With r²SCAN, we obtain for the 13 O atoms (those within 4 Å of the defect) at interstitial H (charge -1; as H on metal; nearest metals Ga at 1.6 Å, Ga at 1.7 Å, Ga at 2.9 Å, Ga at 3.1 Å and Ga at 3.2 Å) in non-crystalline In–Ga–Zn oxide with [In]:[Ga]:[Zn] = 1:4:1 (remark: not checked against measurements; a learned potential made the glass; usually not the lowest form at this charge; without the cell's charged background, about 0.2 eV higher per unit of positive charge) an average defect-induced change in the initial-state O 1s binding energy of the same atoms of -0.26 eV.
Calculations on the gas-phase ion-pair formation e⁻ + ZrCp(OH) → ZrCp⁺ + OH⁻ + e⁻ with PBE0-D3(BJ)//ωB97X-D3(BJ) (remark: not checked against measurements) yield a minimum energy thermochemically required for the reaction at 0 K of 9.34 eV.
With r²SCAN + harmonic transition-state theory, we obtain for oxygen vacancy near the a-HfO₂/a-InGaZn₄O₇ interface (2.9 Å into the amorphous InGaZn4O7 from interface 2, total charge 0, reaction: the O vacancy + H2 → 2 H on its cations) (remark: one path at one site in one model; only H's modes are counted; no tunnelling; not checked against measurements) a KIE (kH/kD) of the reverse reaction at 125 °C of 2.0 and a KIE (kH/kD) of the reverse reaction at 400 °C of 1.6.
With optB88-vdW//rev-vdW-DF2, we obtain for the reaction W(CH3)2* → W(CH3)* + CH3* on W(110) (remark: this method puts whole depositions too far uphill) an energy of reaction with all species adsorbed separately of 0.28 eV.
With r²SCAN+rVV10 on rescaled PBEsol geometries, we obtain for the step edge parallel to [001] between (110) terraces of cubic AlRu in Pm3̄m (vicinal (430), terrace width = 14.7 Å, step height = 1 layer, unreconstructed, minimum-energy edge termination (PBEsol, midpoint μ), CN_min = 8 (Al), Al excess vs bulk + terraces = 0.5 atoms/period) (remark: such dipoles came out smaller than the few measured ones) a dipole moment per step-edge period μ_step (positive for a work function decrease) of 0.196 D.
With r²SCAN on r²SCAN+rVV10 geometries, we obtain for an N atom (bonded to H and 2 C; donating an H bond to O) of intact adsorbed imidazole on amorphous HfO₂ bearing 6.7 OH groups per square nanometer (surface coverage 0.84 nm⁻²) (remark: one small patch, and a learned potential made the glass) a Bader charge on N in the ground state of -1.38 e, a final-state Bader charge of N, including the core-hole charge of -1.35 e and a screening electrons gained by the adsorbate with the core hole (Bader count, which overstates charge transfer) of 0.15.
Calculations on P42/nmc HfO₂ containing 12.5 cation% La, 6.25 cation% Ge and compensating vacancies on 3.12% of O sites (relaxed lattice parameters and positions (zero stress), one Hf₂₆La₄Ge₂O₆₂ SQS, no configurational averaging) with HSE (remark: not checked against measurements; the tetragonal cell is distorted, and is tetragonal only on average) yield a shortest axis of the pseudocubic unit cell of 5.146 Å, a second-longest pseudocubic lattice parameter of 5.158 Å and a largest pseudocubic lattice parameter of 5.191 Å.
Calculations on the gas-phase dissociative ionization e⁻ + PGMEA → CH3OCH2C(CH3)OC(O)CH3⁺ + H + 2 e⁻ (parent molecule: 1-methoxy-2-propyl acetate) with r²SCAN-D4//ωB97X-D3(BJ) yield a minimum energy thermochemically required for the reaction at 0 K of 10.14 eV.
With r²SCAN-D4//ωB97X-D3(BJ), we obtain for Cl⁺ fragment ion production via e⁻ + SeCl(SH) → Se(SH) + Cl⁺ + 2e⁻ in the gas phase (remark: not checked against measurements) a minimum energy thermochemically required for the reaction at 0 K of 15.43 eV.
With r²SCAN-D4//PBE0-D3(BJ), we obtain for the gas-phase reaction InMe2Cl + H2O → InMe2(OH) + HCl (remark: not checked against measurements) an enthalpy of reaction at 298 K of 93.0 kJ/mol.
Calculations on the nitrogen-vacancy pair (N_O–V_O) in cassiterite (O₂Sn) (charge +2, spin 1/2, about C2v symmetry, nucleus: Sn with 4 O at 1.96 to 2.04 Å and 1 N at 2.07 Å, 2.07 Å from the atom with the most spin, mean of 2 alike) with r²SCAN on HSE06 geometries yield a net unpaired spin inside the atomic Voronoi polyhedron of -0.012 electrons.
With r²SCAN + Landauer transport, we obtain for the B-containing Σ7 (0001) CSL twist boundary in hcp Ru (interstitial solute, areal density 2.26 nm⁻²) (remark: this method missed its lab check on pure metals' clean boundaries; the solute changed the boundary's structure; may not be converged) an excess specific resistance relative to the clean boundary of -0.044 fΩ m², an area-specific resistance of 0.583 fΩ m², a mean probability of electron backscattering at the interface of 49.6 % and a Landauer conductance divided by cross-sectional area of 0.8504 ×10¹⁵ S/m².
With RPBE+D4, we obtain for interstitial N at the coincidence interface of C54 TiSi2(001) with two sheets of graphene (one solute atom per 0.59 nm², matched at 1:4 surface cells, rotated by 0.1°, graphene strained by -2.8% and -3.4%, with a the shortest axis and c the longest) (remark: the same calculation in r2SCAN missed its lab check; an idealized interface, with no sites tried inside the graphene) a per-solute change in Griffith work of fracture with the solute retained on the graphene surface (Rice-Wang theory, negative if embrittling) of 5.41 eV.
Calculations on the reaction NbCp(CO)4(g) + 11/3 SiH2I2(g) → NbSi2(s) + 5/3 SiI4(g) + 5/3 CH3CCH(g) + 4 CO(g) + 5/2 H2(g) + 2/3 HI(g) with CCSD(T) with measured sublimation enthalpies and rev-vdW-DF2's formation energy of the solid yield an enthalpy change of the reaction at 298 K of 2.49 eV.
With r²SCAN, we obtain for an O atom (bonded to 2 In, 1 Ga and 1 Zn; 3.42 Å from the defect) at interstitial H (charge +1; as a hydroxyl; nearest metals Ga at 2.3 Å, In at 2.6 Å, Ga at 2.6 Å, Zn at 2.7 Å and Ga at 2.9 Å) in InGaZnO₄ in the amorphous phase (remark: not checked against measurements; a learned potential made the glass; without the cell's charged background, about 0.2 eV higher per unit of positive charge; with the core hole its sign may differ) a ΔEB(O 1s, initial state) with respect to the pristine-film O average of -0.37 eV and an initial-state ΔBE(O 1s) vs. the same atom without the defect of -0.04 eV.
With r²SCAN+rVV10, we obtain for polar orthorhombic (Pca21) ZrO2 with Cd on 6.25% of the cation sites and compensating vacancies on 3.12% of the O sites (stress-free, one quasi-random Zr30Cd2O62 cell, lowest unconstrained path found for polarization reversal in 32 formula units) a volume per cation site (TS) of 33.87 Å^3 and a calculated energy band gap (at the transition state) of 3.5 eV.
With rev-vdW-DF2//r²SCAN+rVV10, we obtain for SiPh(OMe)3 adsorbed on α-cristobalite SiO2(101) with 4.9 single silanols per nm² (coverage 0.61 per nm², intact) (remark: the same calculation in r2SCAN+rVV10 missed its lab check) an electronic adsorption energy ΔE_ads, exothermic negative of -1.01 eV.
With optB88-vdW//r²SCAN+rVV10, we obtain for the reaction Ru(PhEt)(Et-chd) → Ru(PhEt)* + Et-chd* (Ru(PhEt)(Et-chd) = (1-ethyl-1,4-cyclohexadiene)(ethylbenzene)ruthenium) at a full inhibitor layer of pyridine (bound by pyridine → C5H4N* + ½ H2; 4.5 per nm²) on bare TiN(100) surface (supercell area of 1.78 nm²) (remark: not checked against measurements; a structure isn't fully relaxed; a surface atom is drawn up, over an unknown barrier; from a constrained structure, not a true saddle) an ETS relative to the separated reactants of 6.17 eV and a ΔETS = ETS(with inhibitor) − ETS(without inhibitor), best site on each surface of 6.19 eV.
Calculations on ring-C6 adsorbed on Ni-terminated δ-Ni2Si(100) (axes b < a < c) (ring-C6: a ring of bare carbon atoms) with RPBE//rev-vdW-DF2 (remark: the same calculation in rev-vdW-DF2 missed its lab check) yield a formation energy referenced to gas-phase CH₄ and H₂ of 14.67 eV.
With RPBE on rescaled rev-vdW-DF2 geometries, we obtain for the NiSi(111) slab with one Zr atom substituted at the Ni site 1.7 Å below its Ni/Si-terminated surface (b < a < c setting, Zr relaxes off-site) (remark: the same calculation in rev-vdW-DF2 missed its lab check on pure metals; a whole plane shifted sideways, so it may depend on the slab's size; metastable, as a structure with a displaced host atom lies lower; reference state: metastable, as a structure with a displaced host atom lies lower) a segregation energy ΔE_seg referenced to a like site 4.0 Å beneath the surface (negative values favour this site) of -1.24 eV.
Calculations on HfO₂:Gd (6.25 cat%) in the monoclinic P21/c phase with compensating V_O on 1.56% of sites (epitaxially strained to the (111) plane of the polar phase at -2% biaxial strain, in its own lowest-energy orientation, single Hf₃₀Gd₂O₆₃ SQS) with GGA-PBEsol (remark: not checked against measurements; the monoclinic phase is strongly distorted) yield a shortest axis of the pseudocubic unit cell of 5.067 Å, a second-longest pseudocubic lattice parameter of 5.141 Å and a largest pseudocubic lattice parameter of 5.320 Å.
With rev-vdW-DF2, we obtain for the band of the antisymmetric Mo-O stretch of O bonded to three Mo (the higher in wavenumber of 2 such; 8 modes per cell) on Mo(110), with half a layer of O in threefold hollows (2×1) (simulation cell of 1.1 nm²) a mean internuclear distance r of the bonds taking part in the stretch of 2.052 Å.
With HSE06 on r²SCAN geometries, we obtain for a Ga atom (bonded to 4 O; 3.00 Å from the defect) at an O vacancy holding one H (charge +1; as H on metal; the missing O was bonded to 1 In and 2 Zn; nearest metals Zn at 1.8 Å, In at 2.0 Å, Zn at 3.0 Å, Zn at 3.1 Å and Ga at 3.1 Å) in non-crystalline In–Ga–Zn oxide with [In]:[Ga]:[Zn] = 1:1:4 (remark: such values missed their lab check; a learned potential made the glass) a C_Q(⁷¹Ga) of 22.5 MHz.
Calculations on a Ga atom (bonded to 4 O; 3.70 Å from the defect) at an O vacancy holding one H (charge +1; as H on metal; the missing O was bonded to 2 Ga and 1 Zn; nearest metals Ga at 1.8 Å, Ga at 2.1 Å, Ga at 3.2 Å, Zn at 3.4 Å and Zn at 3.4 Å) in non-crystalline In–Ga–Zn oxide with [In]:[Ga]:[Zn] = 1:1:2 with r²SCAN (remark: such values missed their lab check; a learned potential made the glass; includes a lasting rearrangement of the glass) yield a C_Q(⁷¹Ga) of 10.0 MHz and an asymmetry ηQ of the quadrupole coupling tensor of 0.52.
With transition-state theory on optB88-vdW//r²SCAN+rVV10, we obtain for HfCl4 adsorbed on a full inhibitor layer of acetylacetone (enol) (bound by Hacac + OH* → C5H7O2* + H2O; 2.8 per nm²) on Cu2O(100) with 5.6 bridging OH per nm² (a model of copper's native oxide) (1.43 nm² cell) (remark: not checked against measurements; with estimated vibrations) a 150 °C rate constant for desorption as the intact molecule, as log10(k/s⁻¹) of 12.4.
Calculations on a fluorine atom occupying a carbon lattice site (F_C) in 4H-CSi (at a cubic (k) C lattice site, total spin moment 1 μB in the +2 charge state and 0 μB in the +1 charge state) with HSE (remark: one charge is never the lowest (negative U)) yield a configuration-coordinate difference ΔQ between the q = +2 and q = +1 equilibrium geometries of 3.00 amu^½ Å and a largest atom displacement on changing charge state, +2/+1 of 0.35 Å.
With r²SCAN+rVV10, we obtain for orthorhombic antipolar Hf₀.₅Zr₀.₅O₂ (space group No. 61, Pbca) containing tin on 37.5% of its cation sites (relaxed lattice parameters and positions (zero stress), one Sn₁₂Hf₁₀Zr₁₀O₆₄ SQS, no configurational averaging) (remark: not checked against measurements; the monoclinic phase is strongly distorted) a total energy difference with respect to the monoclinic polymorph of 46.8 meV per formula unit.
With r²SCAN, we obtain for an O atom (bonded to 3 In and 1 Zn; 2.80 Å from the defect) at interstitial H (charge +1; as a hydroxyl; nearest metals Ga at 2.4 Å, In at 2.4 Å, Zn at 2.5 Å, Ga at 2.6 Å and Ga at 2.9 Å) in non-crystalline In–Ga–Zn oxide with [In]:[Ga]:[Zn] = 2:3:1 (remark: not checked against measurements; a learned potential made the glass; without the cell's charged background, about 0.2 eV higher per unit of positive charge; with the core hole its sign may differ) a ΔEB(O 1s, initial state) with respect to the pristine-film O average of -0.24 eV and an initial-state ΔBE(O 1s) vs. the same atom without the defect of 0.37 eV.
With ωB97X-D3(BJ), we obtain for the AlCl₃···H₂O₂ precursor complex on the gas-phase protolysis pathway to Al(OOH)Cl₂ + HCl (2S+1 = 1) an Al–Cl distance (bond broken in the reaction) of 2.12 Å, a bond order (Mayer) of the Al–Cl bond broken on going from reactants to products of 1.08, a H–O distance (bond broken in the reaction) of 0.99 Å, a bond order (Mayer) of the H–O bond broken on going from reactants to products of 0.91, an Al-O internuclear distance for the bond formed in going from reactants to products of 1.96 Å and a Mayer bond index of the Al-O bond that the reaction creates of 0.58.
Calculations on W on Ti's site in tetragonal PbTiO3 in P4mm with HSE (remark: a less sure level) yield a luminescence band width at 300 K for capture of a hole by the defect with charge +1 of 0.66 eV.
Calculations on an O atom (bonded to 2 Si at 1.62 to 1.67 Å with an angle of 129°; 5.1 Å from the defect's centre; 0.8 Å into the amorphous SiO2 from the interface) at interstitial H (charge -1; 0.7 Å into the amorphous SiO2 from the interface) in a stack of film of SiO₂ on (001) Si₀.₇₅Ge₀.₂₅ fully strained to Si with HSE06 ΔSCF (remark: atoms' shifts narrowly missed their lab check; one small model of the interface; the alloy is an ordered stand-in) yield an EB(O 1s, with defect) − EB(O 1s, same atom without defect) of -0.45 eV.
Calculations on the gas-phase reaction SiCl2(NH2)2 → SiCl2(NH2) + NH2 with a collision-limit estimate on PBE0-D3(BJ) (remark: not checked against measurements) yield an upper-limit estimate of log10(k∞ / s⁻¹) at T = 200 °C of -30.3, an upper-limit estimate of log10(k∞ / s⁻¹) at T = 300 °C of -21.7 and an upper-limit estimate of log10(k∞ / s⁻¹) at T = 400 °C of -15.7.